Calculated properties

With GW (G0W0@r2SCAN), we obtain for ZrSiO4 (I41/amd) a computed E_gap of 7.30 eV. In the lab, ZrSiO4 (I41/amd) shows a band gap of 6.5 eV (body-centred tetragonal, approximate).

With r2SCAN+U ΔSCF, scaled to measurement, we obtain for KCaP (No. 129) an est. lowest Eu(II) 4f-to-5d transition energy in absorption of 1.81 eV.